First-principles data

Within r2SCAN+rVV10, amorphous 71.7In2O3-17Ga2O3-11.3ZnO (mol%) (remark: a learned potential made the glass) is found to have a density of 6.54 g/cm³.

Within r2SCAN+rVV10, amorphous 53In2O3-20.9Ga2O3-26.1SnO2 (mol%) (remark: a learned potential made the glass) is found to have a density of 6.470 g/cm³, a Young's modulus of 113.432 GPa, a mean coordination of the cations of 5.446, a mean bond length of 2.089 Å and a formation energy of -1.835 eV/atom.

Within a learned potential, amorphous Si0.85Mg0.1Y0.05O1.141N0.489 is found to have a density of 2.720 g/cm³, a number density of 77.125 atoms/nm³ and a mean coordination of the cations of 4.172.

amorphous As40S50Se10 was studied in r2SCAN+rVV10 (remark: a learned potential made the glass), where its density equals 3.35 g/cm³.

Within r2SCAN+rVV10, amorphous 43.1SiO2–56.9PbO (mol%) (remark: a learned potential made the glass) is found to have a density of 6.21 g/cm³.

Within r2SCAN+rVV10, amorphous Si11Te57S32 (remark: a learned potential made the glass; the alloy has partly unmixed) is found to have a density of 4.42 g/cm³.

amorphous Al55Hf18La16Ti11 oxide was studied in r2SCAN+rVV10 (remark: a learned potential made the glass), where its density equals 5.23 g/cm³.

amorphous 71.5SiO2–21.2Y2O3–7.3GeO2 (mol%) was studied in r2SCAN+rVV10 (remark: a learned potential made the glass), where its density equals 3.442 g/cm³, its Young's modulus equals 77.218 GPa, its mean coordination of the cations equals 4.850, its mean bond length equals 1.951 Å and its formation energy equals -3.188 eV/atom.

amorphous Sn7Te62S31 was studied in r2SCAN+rVV10 (remark: a learned potential made the glass), where its density equals 4.957 g/cm³, its Young's modulus equals 18.923 GPa, its mean coordination equals 2.363, its mean bond length equals 2.642 Å and its formation energy equals 0.048 eV/atom.

Within r2SCAN+rVV10, amorphous Si0.69Zr0.18Al0.13O0.63N0.87 (remark: a learned potential made the glass) is found to have a density of 3.405 g/cm³, a Young's modulus of 168.207 GPa, a mean coordination of the cations of 4.372, a mean bond length of 1.841 Å and a formation energy of -1.934 eV/atom.

amorphous 40.8In2O3–39.4SnO2–19.7MgO (mol%) was studied in r2SCAN+rVV10 (remark: a learned potential made the glass), where its density equals 6.470 g/cm³, its Young's modulus equals 111.859 GPa, its mean coordination of the cations equals 5.621, its mean bond length equals 2.121 Å and its formation energy equals -1.904 eV/atom.

Within r2SCAN+rVV10, amorphous Ge47S29Te24 (remark: a learned potential made the glass) is found to have a density of 4.51 g/cm³.

amorphous As32Si25Te43 was studied in r2SCAN+rVV10 (remark: a learned potential made the glass), where its density equals 4.544 g/cm³, its Young's modulus equals 22.532 GPa, its mean coordination equals 2.823, its mean bond length equals 2.518 Å and its formation energy equals 0.050 eV/atom.

Within r2SCAN+rVV10, amorphous 70.1SnO2-15.6Ga2O3-14.3In2O3 (mol%) (remark: a learned potential made the glass) is found to have a density of 6.376 g/cm³, a Young's modulus of 121.067 GPa, a mean coordination of the cations of 5.543, a mean bond length of 2.052 Å and a formation energy of -1.810 eV/atom.

amorphous 73.9Ta2O5-26.1TiO2 (mol%) was studied in r2SCAN+rVV10 (remark: a learned potential made the glass), where its density equals 7.070 g/cm³, its Young's modulus equals 91.051 GPa, its mean coordination of the cations equals 5.609, its mean bond length equals 1.945 Å and its formation energy equals -3.050 eV/atom.

amorphous In17Sb13Se70 was studied in r2SCAN+rVV10 (remark: a learned potential made the glass), where its density equals 5.121 g/cm³, its Young's modulus equals 21.276 GPa, its mean bond length equals 2.632 Å and its formation energy equals -0.265 eV/atom.